At the r2SCAN level, PbOsF6 in P-1 shows a ΔE to next VB (same spin) of 0.57 eV.